Task: estimate the transition-state theory on optB88-vdW//r²SCAN+rVV10 result for the reaction O-H* + RuCp2 → O-Ru(C5H5)* + CpH (RuCp2 = bis(cyclopentadienyl)ruthenium) at a full inhibitor layer of butylphosphonic acid (bound by BuPO3H2 + OH* → PC4H10O3* + H2O; 0.7 per nm²) on methylated a-SiO2 representing SiOCH, with surface densities of 2.8 nm⁻² for Si-CH3 and 1.4 nm⁻² for OH (1.45 nm² cell, gas at 10 Pa) (remark: not checked against measurements; one patch of a glass that a learned potential made; the slab may have a lower form; with estimated vibrations).
Answer: log10 of the net rate per site in s⁻¹, ignoring competing reactions (150 °C) -21.9, log10 of the net rate per site in s⁻¹, ignoring competing reactions (250 °C) -16.8 and log10 of the net rate per site in s⁻¹, ignoring competing reactions (350 °C) -13.4

Q: What does transition-state theory on HSE06-D3(BJ)//r²SCAN+rVV10 give for the reaction BuCCH → C6H9* + H* (by C-H scission; BuCCH = 1-hexyne) on a-Al2O3 with a surface OH coverage of 7.2 per nm² (1.11 nm² cell, gas at 10 Pa) (remark: r2SCAN+rVV10 missed its lab check on sticking probabilities; a lower path may exist; includes a surface proton's move; one patch of a glass that a learned potential made; the product can fall back, so it assumes a further step that takes 1 s; the slab has a lower form; with estimated vibrations)?
A: The log10 of the net rate per site in s⁻¹, ignoring competing reactions (150 °C) is -14.0, the log10 of the net rate per site in s⁻¹, ignoring competing reactions (250 °C) is -14.2, the log10 of the net rate per site in s⁻¹, ignoring competing reactions (350 °C) is -14.4 and the log10 of the net rate per site in s⁻¹, ignoring competing reactions (450 °C) is -14.5.

Task: estimate the transition-state theory on r²SCAN+rVV10 result for the reaction N-H* + Ge2H6 → N-GeH3* + GeH4 on a-Si2N2O with NH2, OH and NH surface densities of 1.7, 3.4 and 3.4 nm⁻² (1.18 nm² cell, gas at 10 Pa) (remark: this method missed its lab check on sticking probabilities; a higher saddle may lie on the way; an approximate top, which may be no true saddle; its edge-sharing tetrahedra may be unusually reactive; one patch of a glass that a learned potential made; the slab has a lower form; with estimated vibrations).
Answer: log10 of the net rate per site in s⁻¹, ignoring competing reactions (150 °C) -16.0, log10 of the net rate per site in s⁻¹, ignoring competing reactions (250 °C) -13.0, log10 of the net rate per site in s⁻¹, ignoring competing reactions (350 °C) -10.9 and log10 of the net rate per site in s⁻¹, ignoring competing reactions (450 °C) -9.4

Task: estimate the transition-state theory on optB88-vdW//r²SCAN+rVV10 result for the reaction O-H* + Ru(EtCp)2 → O-Ru(EtCp)* + EtCpH (Ru(EtCp)2 = bis(ethylcyclopentadienyl)ruthenium) on amorphous TiO2 with 4.1 OH per nm² (1.46 nm² cell, gas at 10 Pa) (remark: r2SCAN+rVV10 missed its lab check on sticking probabilities; one patch of a glass that a learned potential made).
Answer: log10 of the net rate per site in s⁻¹, ignoring competing reactions (150 °C) -9.7, log10 of the net rate per site in s⁻¹, ignoring competing reactions (250 °C) -5.4, log10 of the net rate per site in s⁻¹, ignoring competing reactions (350 °C) -3.9 and log10 of the net rate per site in s⁻¹, ignoring competing reactions (450 °C) -3.0

Task: estimate the transition-state theory on optB88-vdW//r²SCAN+rVV10 result for the reaction Hf(NMe2)4 → C8H23HfN4* + H* (by C-H scission, on the surface's metal atoms; Hf(NMe2)4 = tetrakis(dimethylamido)hafnium) at a full inhibitor layer of butanethiol (bound by BuSH → C4H9S* + ½ H2; 5.6 per nm²), less one molecule per cell, on clean (100)-oriented TiN surface (1.78 nm² cell, gas at 10 Pa) (remark: not checked against measurements; from a constrained structure, not a true saddle; its electronic state is in doubt; the final products' energy is unknown; the reference layer relaxed to a lower form; with estimated vibrations).
Answer: log10 of the net rate per site in s⁻¹, ignoring competing reactions (150 °C) -37.8, log10 of the net rate per site in s⁻¹, ignoring competing reactions (250 °C) -32.1 and log10 of the net rate per site in s⁻¹, ignoring competing reactions (350 °C) -28.1

Q: What does transition-state theory on optB88-vdW//r²SCAN+rVV10 give for the reaction [C6H5N]H* + MoO2Br2 → [C6H5N]MoO2Br* + HBr at a full inhibitor layer of aniline (bound by aniline → C6H6N* + ½ H2; 2.6 per nm²) on bare Mo(110) (1.54 nm² cell, gas at 10 Pa) (remark: not checked against measurements; with estimated vibrations)?
A: The log10 of the net rate per site in s⁻¹, ignoring competing reactions (250 °C) is -5.7, the log10 of the net rate per site in s⁻¹, ignoring competing reactions (400 °C) is -4.7 and the log10 of the net rate per site in s⁻¹, ignoring competing reactions (550 °C) is -4.1.

Q: What does transition-state theory on rev-vdW-DF2//r²SCAN+rVV10 give for the reaction O-H* + HfCp2Cl2 → O-Hf(C5H5)Cl2* + CpH (HfCp2Cl2 = dichlorobis(cyclopentadienyl)hafnium) at a full inhibitor layer of (dimethylamino)trimethylsilane (bound by SiMe3(NMe2) + H* → SiC3H9* + C2H7N; 2.5 per nm²), less one molecule per cell, on a-HfO2 with a surface OH coverage of 6.7 per nm² (1.19 nm² cell, gas at 10 Pa) (remark: not checked against measurements; from a constrained structure, not a true saddle; one patch of a glass that a learned potential made; other bonds change too; with estimated vibrations)?
A: The log10 of the net rate per site in s⁻¹, ignoring competing reactions (150 °C) is -21.3, the log10 of the net rate per site in s⁻¹, ignoring competing reactions (250 °C) is -17.7 and the log10 of the net rate per site in s⁻¹, ignoring competing reactions (350 °C) is -15.2.

Task: estimate the transition-state theory on optB88-vdW//r²SCAN+rVV10 result for the reaction Hf(OtBu)4 → C16H35HfO4* + H* (by C-H scission; Hf(OtBu)4 = tetrakis(tert-butoxo)hafnium) at a full inhibitor layer of butanal (bound by butanal → C4H7O* + ½ H2; 4.0 per nm²) on clean W(110) (1.48 nm² cell, gas at 10 Pa) (remark: not checked against measurements; assumes that the H is carried off; with estimated vibrations).
Answer: log10 of the net rate per site in s⁻¹, ignoring competing reactions (150 °C) -25.5, log10 of the net rate per site in s⁻¹, ignoring competing reactions (250 °C) -22.1 and log10 of the net rate per site in s⁻¹, ignoring competing reactions (350 °C) -19.7